Calculated properties

We ran SCAN on Cs2PtF6 in P-3m1 and found that its formation energy is -2.43 eV per atom.